First-principles data

cubic Y2O3 in Ia-3, Zr-Si pair (Zr_Y–Si_Y), charge -1, C1 symmetry, local vibrational mode: the highest of 2 found about its light atoms, mainly a stretch of O-Si | r²SCAN | share of the mode's kinetic energy (on an O 1.71 Å from the defect's Si): 0.63 | share of the mode's kinetic energy (on the defect's Si): 0.28 | angle of the motion from a ⟨100⟩ direction (for the defect's Si): 25 degrees
4H-SiC, Sc-B pair (Sc_Si–B_Si), 4H polytype, charge -1, spin 1/2, on the hexagonal site of Si and the quasi-cubic site of Si, about Cs symmetry, nucleus: Si with 4 C at 1.87 to 1.90 Å, 1.88 Å from the atom with the most spin, mean of 2 alike | PBEsol on HSE06 geometries (remark: the isotropic part lacks core polarization) | isotropic ²⁹Si hyperfine coupling a: 19.8 MHz | axial ²⁹Si hyperfine coupling b (A∥ = a + 2b): -0.31 MHz
(001)-oriented polar orthorhombic ZrO2 (space group Pca2_1) between short-circuited (110)-oriented tungsten electrodes, 8 cation planes thick, bcc W strained to fit the film, abrupt single-domain model, polarization counted from cubic fluorite, with 1/2 F added for each outermost cation at its top interface, at the bottom electrode | PBEsol with a finer k-mesh on r2SCAN+rVV10 geometries (remark: the same calculation in r2SCAN+rVV10 missed its lab check; includes any change in the interface's bonding) | change in the electron barrier on polarization switching (pointing away from the electrode minus toward it): -0.31 eV
hydrogen-covered Si0.25Ge0.75 (001) surface with 2×1 periodicity, apart from the reaction site, with in-plane lattice constrained to silicon (ε = −3.0%), reaction Ge2H6(g) → GeH3* + GeH3* (dissociative adsorption) at the two atoms of one dimer (bare Si and bare Si), 2.36 nm² surface cell | HSE06-D3(BJ)//r2SCAN+rVV10 with a ωB97M-V cluster correction (remark: not checked against measurements; one random arrangement of the alloy) | adsorption energy before reaction (negative if bound): -0.67 eV | reaction energy (from the separated reactants to the product): -2.77 eV
amorphous InGaZnO4 with 6.9 OH per nm², band of the antisymmetric C-H stretch of CH3 bonded to Si (4 modes per cell) at the reacting site before the step O-H* + O-SiMe2(NMe2)* → (O)2SiMe2* + HNMe2 (earlier: SiMe2(NMe2)2 binds at O-H and loses NMe2 as HNMe2), 1.2 nm² cell | rev-vdW-DF2 (remark: such values missed their lab check in r2SCAN+rVV10; one small patch, and a learned potential made the glass) | harmonic wavenumber (intensity-weighted mean): 3011 cm-1
reaction Mo(CH2CHCH2)Cp(CO)2* → Mo(CH2CCH2)Cp(CO)2* + H* on Mo(321) precovered with 10.8 H per nm², surface cell area 1.67 nm² | harmonic transition-state theory on rev-vdW-DF2 (remark: this method missed its lab check on clean surfaces' barriers; the barrier may be too low, as DFT didn't follow the whole path; may be too fast, as any rise to the separated fragments isn't counted) | log10 of the reaction probability per collision from the gas (300 °C, if the layer doesn't block it): 0.0
reaction Ni(EtCp)2* + H* → Ni(EtCp)* + EtCpH* on Al-terminated Ni2Al3(10-11), EtCpH: 1-ethylcyclopentadiene | harmonic transition-state theory on optB88-vdW//rev-vdW-DF2 (remark: the same calculation in rev-vdW-DF2 missed its lab check on barriers; the path may rise further; only an estimate, as no saddle converged) | log10 of the forward rate constant in s⁻¹ (200 °C, per site at unit coverages): 2.0 | log10 of the forward rate constant in s⁻¹ (300 °C, per site at unit coverages): 3.9 | log10 of the forward rate constant in s⁻¹ (400 °C, per site at unit coverages): 5.1 | log10 of the backward rate constant in s⁻¹ (300 °C, per site at unit coverages): -20.2
OsAl in Pm-3m, unsupported (111) film with a thickness of 1.82 nm, made, 21 atomic layers thick, Al-terminated top and bottom, current in the [1-21] direction at 300 K | PBEsol on rescaled r2SCAN geometries (remark: not checked against measurements) | ballistic conductance per width: 19.0 G₀/nm | ballistic conductance per cross-sectional area: 0.810 ×10¹⁵ S/m² | ratio to the bulk's ballistic conductance per area: 0.587 | ratio to the bulk's conductivity (at the same constant relaxation time): 0.318
amorphous 1:4:1 indium-gallium-zinc oxide, Zn atom (bonded to 3 O at 1.91 to 1.93 Å), quenched structure 4, no defects | r²SCAN (remark: such values missed their lab check; a learned potential made the glass) | quadrupole coupling C_Q of ⁶⁷Zn: 47.9 MHz | field-gradient asymmetry η: 0.31
adsorbed zinc cluster of 6 atoms on clean TiN(100), lowest-energy structure found, unreacted with the surface | GGA-PBEsol (remark: the same calculation in r2SCAN+rVV10 missed its lab check; a larger cell may hold a lower, longer shape) | binding energy per atom against isolated adatoms (positive if bound): 0.63 eV | energy to detach one atom as an isolated adatom: 1.11 eV | energy per atom relative to the bulk metal: 0.63 eV | binding energy per atom against free atoms (positive if bound): 0.95 eV | energy to split into adsorbed clusters of 4 and 2 atoms: 1.34 eV | energy to split into adsorbed clusters of 3 and 3 atoms: 1.71 eV
t-phase Hf0.75Zr0.25O2 (space group P42/nmc) with 3.12 cation% Si, σ = 0, single SQS configuration, Hf23Zr8SiO64 | HSE (remark: not checked against measurements; the tetragonal cell is distorted, and is tetragonal only on average) | calculated band gap (counting any defect levels): 5.83 eV
the aqueous cleavage of the Mo-O bond of MoO2(OH)-OMoO2OH (a cluster model of MoO3) by HBr, 3 further explicit waters, etchant at 1 mol/L, its parts already together, a path on which the metal first binds the new group | PBE0-D3(BJ)/SMD//B3LYP-D4 (remark: this method missed its lab check; includes the metal's uptake of water; the metal may hold too few waters; forms with a further bridge, which can be much lower, were left out) | Gibbs energy of the reactant complex relative to the separated reactants (25 °C): 3.7 kJ/mol | Gibbs energy of the intermediate relative to the separated reactants (with the bond whole and a new group other than water on the metal, 25 °C): 1.4 kJ/mol | Gibbs energy of the product complex relative to the separated reactants (25 °C): 29.2 kJ/mol
the reaction BH2OC(CH3)(CHC(CH3)(O))* → BHOC(CH3)(CHC(CH3)(O))* + H* on Ru(10-11) | optB88-vdW//rev-vdW-DF2 (remark: the same calculation in rev-vdW-DF2 missed its lab check; a lower, chelated state may have been missed; further bonds break past the saddle) | activation barrier from the adsorbed reactant: 0.01 eV
amorphous 2:3:1 indium-gallium-zinc oxide, O atom (bonded to 2 Ga and 1 Zn; 3.95 Å from the defect) at an O vacancy (charge +2; the missing O was bonded to 1 In, 1 Ga and 1 Zn; nearest metals Zn at 1.7 Å, Ga at 1.9 Å, In at 2.3 Å, Ga at 3.5 Å and Ga at 3.8 Å) | HSE06 on r2SCAN geometries (remark: such values missed their lab check; a learned potential made the glass) | quadrupole coupling C_Q of ¹⁷O: 4.41 MHz
SiO2(101) (α-cristobalite, 4.9 single silanols/nm²), band of the Si-O stretch of OH bonded to Si (the lower in wavenumber of 2 such; 2 modes per cell) at the reacting site after the step O-H* + Mo(NMe2)4 → O-Mo(NMe2)3* + HNMe2, cell area 1.6 nm² | GGA-PBEsol (remark: not checked against measurements; the product may have lower forms) | infrared intensity (per cell, field normal to the surface): 67 km/mol
gaseous Mo(MeCp)(CO)2, name: dicarbonyl(methylcyclopentadienyl)molybdenum | r2SCAN-D4//ωB97X-D3(BJ) | adiabatic electron affinity: 1.62 eV
wurtzite GaN in P63mc, Zn on Ga's site next to a vacancy of N, charge +1, spin 1/2, about Cs symmetry, nucleus: N with 4 Ga at 1.90 to 1.98 Å, 1.9 Å from the atom with the most spin, mean of 2 alike | HSE (remark: this charge is never the stable one) | isotropic ¹⁴N hyperfine coupling a: 5.93 MHz | axial ¹⁴N hyperfine coupling b (A∥ = a + 2b): 1.70 MHz | quadrupole coupling eQVzz/h of ¹⁴N: 0.55 MHz | field-gradient asymmetry η: 0.50 | net spin on the atom (in its Voronoi cell): 0.034 electrons | net s spin on the atom (in its PAW sphere): 0.002 electrons
zinc-blende GaP in F-43m, Pd on Ga's site | HSE | distance from the Pd atom to its nearest neighbour, P (charge -2): 2.32 Å | displacement of the Pd atom from the lattice site (charge -2): 0.05 Å | distance from the Pd atom to its nearest neighbour, P (charge -3): 2.28 Å | displacement of the Pd atom from the lattice site (charge -3): 0.02 Å
bare Cu(110), one impact of a neutral 25 eV Ar atom, incident along the normal, on a line that passes 1.25 Å from Cu at the top and 1.01 Å from Cu 1.1 Å below the top, slab at 0 K, depths below the host's highest atom, negative above it | r2SCAN molecular dynamics (remark: one trajectory, not a mean) | depth of the projectile (at 41.4 fs): -0.09 Å | depth of the projectile (at 43.4 fs): -0.05 Å | depth of the projectile (at 65 fs): -0.42 Å | depth of the projectile (at 83.8 fs): -1.07 Å | depth of the projectile (at 117.3 fs): -2.35 Å | depth of the projectile (at 133.7 fs): -2.99 Å
nitrogen incorporated in place of oxygen in an amorphous Ga-Zn-O network (Ga-to-Zn ratio of 1 to 1), mean across sites | HSE06 (relaxed in HSE06) (remark: a learned potential made the glass; not checked against measurements, and a related check on crystals missed) | effective correlation energy U: 0.35 eV
4-layer GaS with AbbA CaaC AccA CbbC stacking, sites labeled bottom to top, uppercase for anions and lowercase for cations | LDA (remark: not checked against measurements) | spacing between the facing atomic planes of layers 1 and 2 (from the bottom): 3.015 Å | spacing between the facing atomic planes of layers 2 and 3 (from the bottom): 3.058 Å | spacing between the facing atomic planes of layers 3 and 4 (from the bottom): 3.015 Å
amorphous Ga-Zn oxide (Ga:Zn = 2:1), Zn atom (neighbours O at 1.93, 1.94, 2.21 and 2.34 Å; H at 1.75 Å; nearest metal Ga at 2.85 Å; 1.75 Å from the defect) at an O vacancy holding two H (charge +1; as H2; the missing O was bonded to 2 Ga and 2 Zn; nearest metals Ga at 2.2 Å, Ga at 2.3 Å, Zn at 2.3 Å, Zn at 2.4 Å and Zn at 3.4 Å) | HSE06 on r2SCAN geometries (remark: not checked against measurements; a learned potential made the glass; the isotropic part lacks core polarization; this form is never the stable one in HSE06) | isotropic ⁶⁷Zn hyperfine coupling: 178 MHz | principal ⁶⁷Zn hyperfine value (smallest in size): 169 MHz | principal ⁶⁷Zn hyperfine value (middle in size): 173 MHz | principal ⁶⁷Zn hyperfine value (largest in size): 192 MHz
α-Al2O3 in R-3c, substitutional La on the Al site, total magnetization (μB): 1 for q = +1, 0 for q = 0 | DD-r2SCAN + one-dimensional multiphonon theory with HSE06 coupling (remark: the carrier changes its orbital on the way; from an extrapolated curve; near or past the s-wave limit, so it only shows fast capture; such values missed their lab check badly, and real capture can be far faster) | direct multiphonon capture cross-section at 300 K (hole capture at charge 0): 3.5e-14 cm²
transition state for conversion of SiH2IOCH3 and CH3OH into SiH2(OCH3)2 and HI by homogeneous vapor-phase protonolysis, via the spin-singlet route | ωB97X-D3(BJ) | magnitude of the imaginary frequency: 107 cm-1 | total Hirshfeld charge on the first reactant's atoms: -0.28 e